We ran PBEsol on a substitutional Li impurity at the Ag site in EuAg4In8 [C2/m] (1 in 8) and found that its electronic DOS in a window of about ±0.4 eV centered on the Fermi energy is 0.586 states/eV per atom, its spin polarisation near the Fermi level is 42.36 %, its total spin magnetic moment of the cell is 13.96 Bohr magnetons and its highest spin magnetic moment among all atomic sites is 6.886 Bohr magnetons.

When a neutral Rh vacancy defect (11-fold site) in TaRh2 [P6_3/mmc] (36-atom cell) is calculated with r2SCAN, the electronic DOS in a window of about ±0.4 eV centered on the Fermi energy is 0.659 states/eV per atom.

When a neutral Zn vacancy defect (9-fold site) in Sr3Zn8Ga3 [P-1] (28-atom cell) is calculated with vdW-DF-cx, the electronic DOS in a window of about ±0.4 eV centered on the Fermi energy is 0.413 states/eV per atom.

We ran HISS on Sn5Ge7 [Cm] and found that its electronic DOS in a window of about ±0.4 eV centered on the Fermi energy is 0.027 states/eV per atom.

We ran optB88-vdW on As substituting for Se (2-fold site) in PtTeSe4 [C2/m] (1 in 24) and found that its electronic DOS in a window of about ±0.4 eV centered on the Fermi energy is 0.357 states/eV per atom.

We ran BLYP on a substitutional Lu impurity at the Sc site in Heusler ScCu2Ga (1 in 8) and found that its electronic DOS in a window of about ±0.4 eV centered on the Fermi energy is 0.356 states/eV per atom.

We ran SCAN+rVV10 on Li8Rh4AlGa3 [P-43m] (remark: doubtful: the cell isn't fully relaxed) and found that its electronic DOS in a window of about ±0.4 eV centered on the Fermi energy is 0.280 states/eV per atom and its ΔE_mix vs. F-43m Li2RhGa and F-43m Li2RhAl is -1.541 meV atom⁻¹.

We ran HSE12s on BaNb7O9 [P4/mmm] and found that its electronic DOS in a window of about ±0.4 eV centered on the Fermi energy is 0.150 states/eV per atom.

When a neutral Au-on-Cu antisite defect in Au4Cu [I4/mmm] (25-atom cell) is calculated with PBEsol (remark: doubtful), the electronic DOS in a window of about ±0.4 eV centered on the Fermi energy is 0.261 states/eV per atom.

When a neutral Sc vacancy defect (next to 10 Al, 2 Sc and 2 Zn) in Sc2ZnAl3 [Pmm2] (36-atom cell) is calculated with TM, the electronic DOS in a window of about ±0.4 eV centered on the Fermi energy is 0.526 states/eV per atom.

When a substitutional Pt impurity at the Fe site (15-fold site) in Fe5Si3 [P6_3/mcm] (1 in 20) is calculated with EV93, the electronic DOS in a window of about ±0.4 eV centered on the Fermi energy is 0.753 states/eV per atom, the spin polarisation near the Fermi level is -50.32 %, the total spin magnetic moment of the cell is 31.24 Bohr magnetons and the highest spin magnetic moment among all atomic sites is 2.053 Bohr magnetons.

When Ca3Ti5SbO12 [Cm] (close pair) is calculated with r2SCAN, the electronic DOS in a window of about ±0.4 eV centered on the Fermi energy is 0.292 states/eV per atom and the pairwise interaction energy ΔE_int (positive = repulsive) is -1.141 eV.

We ran HSE06 on a substitutional Ti impurity at the Y site (3-fold site) in Y5Ir2Pb [Fmmm] (1 in 20) and found that its electronic DOS in a window of about ±0.4 eV centered on the Fermi energy is 0.761 states/eV per atom.

We ran HSE12s on a substitutional Pd impurity at the Au site in Y3Au2Al3 [P31m] (1 in 6) and found that its electronic DOS in a window of about ±0.4 eV centered on the Fermi energy is 0.510 states/eV per atom.

We ran HSE06 on a neutral Sc vacancy defect (6-fold site) in Sc2RhGeSi [C2/m] (30-atom cell) and found that its electronic DOS in a window of about ±0.4 eV centered on the Fermi energy is 0.370 states/eV per atom.

We ran PBEsol on a neutral Zn vacancy (next to 8 Sc and 6 Zn) in Sc4Zn3Si [R-3m] (32-atom cell) and found that its electronic DOS in a window of about ±0.4 eV centered on the Fermi energy is 0.781 states/eV per atom.